Compound & Symmetry & Case & Functional & Result \\
\hline
Ba3Lu4O9 & R32 & -1% biaxial strain in the (0001) plane & r2SCAN & lowest optical-branch frequency at the BZ center (negative for an imaginary mode) 21.79 1/cm; average high-frequency dielectric constant 4.044; directionally averaged long-wavelength refractive index 2.011; ne − no 0.052 \\
CaCu3B & No. 187 & - & PBEsol & lowest optical-branch frequency at the BZ center (negative for an imaginary mode) 123.8 1/cm \\
dinickel boride & No. 140 & at 1.5 GPa & r2SCAN & lowest optical-branch frequency at the BZ center (negative for an imaginary mode) 162.4 1/cm \\
Ba3Mg2Cu2P4 & P-3m1 & - & r2SCAN & lowest optical-branch frequency at the BZ center (negative for an imaginary mode) 52.35 1/cm \\
ordered AlAs0.6Sb0.4 & No. 160 & - & PET-OMAD-S (machine-learned potential) & lowest optical-branch frequency at the BZ center (negative for an imaginary mode) 41.21 1/cm; lattice thermal conductivity (κxx + κyy + κzz)/3 at room temperature 27.58 W/m-K; basal-plane (⊥ c) lattice thermal conductivity at room temperature 31.33 W/m-K; isotropic average of the lattice thermal conductivity tensor at room temperature in the absence of isotopic disorder 27.87 W/m-K \\
TaRe3 & No. 10 & - & PET-MAD-S 1.6 (machine-learned potential) & lowest optical-branch frequency at the BZ center (negative for an imaginary mode) 68.06 1/cm \\
TaCrSiC3 & No. 156 & - & PBEsol & lowest optical-branch frequency at the BZ center (negative for an imaginary mode) 88.89 1/cm \\
Ti2CuGe & No. 123 & on the lattice of Ti2CuSn & PET-OMat-S (machine-learned potential) & lowest optical-branch frequency at the BZ center (negative for an imaginary mode) 97.57 1/cm \\